First-principles data

MoO6W [Pmn21, orthorhombic]; r²SCAN0; calculated bandgap energy: 3.43 eV
titania [P3221, trigonal]; LDA; calculated bandgap energy: 3.37 eV; vs experiment: TiO2 (phase not stated): band gap 3.2 eV (pure)